{"formula": "CsAg2IBrCl", "sg": "Amm2", "case": "1 + 1 superlattice", "xc": "DFT-r2SCAN", "directionally averaged hole effective mass (harmonic mean) [m_e]": 1.190}
{"formula": "As1 Ge1 Se1", "sg": "#12", "xc": "DFT-r2SCAN", "directionally averaged hole effective mass (harmonic mean) [m_e]": 0.422}
{"formula": "As1 B2 P1", "sg": "#115", "case": "superlattice with 2/2 periodicity", "xc": "mBJ", "directionally averaged hole effective mass (harmonic mean) [m_e]": 0.294, "median optical transition energy E_med [eV]": 6.486}
{"formula": "Cs2 La1 N4 Re1", "sg": "#82", "xc": "DFT-r2SCAN", "remark": "doubtful", "directionally averaged hole effective mass (harmonic mean) [m_e]": 1.092}
{"formula": "As1 Mg1 Sb1 Sn1", "sg": "#9", "xc": "SCAN", "directionally averaged hole effective mass (harmonic mean) [m_e]": 0.115}
{"formula": "Ga4 N2 P1 Sb1", "sg": "#82", "xc": "MVS", "remark": "doubtful", "directionally averaged hole effective mass (harmonic mean) [m_e]": 0.453}
{"formula": "LaAlTe2", "sg": "Pm", "xc": "DFT-r2SCAN", "directionally averaged hole effective mass (harmonic mean) [m_e]": 0.176, "G_Hill [GPa]": 32.94, "modulus of elasticity (Hill average) [GPa]": 81.16, "VRH Poisson's ratio": 0.232, "polycrystalline longitudinal sound velocity [km/s]": 4.007, "S-wave velocity of the polycrystalline material [km/s]": 2.367}
{"formula": "Bi1 Ru3 Sb1 Ti2", "sg": "#160", "case": "superlattice with 1/1 periodicity", "xc": "MVS", "directionally averaged hole effective mass (harmonic mean) [m_e]": 0.629}